When tetragonal Ti2CuIn (space group I4/mmm) (element: Ti) is calculated with r2SCAN, with a core hole, the average Ti 2p3/2 binding energy (core-hole method) is 453.58 eV and the maximum Ti 2p3/2 BE difference between sites is 0.33 eV.